Simulation summary

compound; system; functional; remark; net Ru GPC at 200 °C [atoms/nm²]
thermal ALD of Ru on Ru(0001) from Ru(dmbd)(CO)3, then HCOOH; doses: 10 Pa for 2 s then 100 Pa for 10 s, with 5 s purges, dmbd: 2,3-dimethylbutadiene; a mean-field microkinetic model on r2SCAN+rVV10//rev-vdW-DF2 (worse than guessing on published processes); "this model missed its lab check; the model has no sink for the precursor's carbon, so any that stays limits growth; no growth of Ru, with solid C favoured; that may be false, as this functional puts deposition too far uphill"; 0.00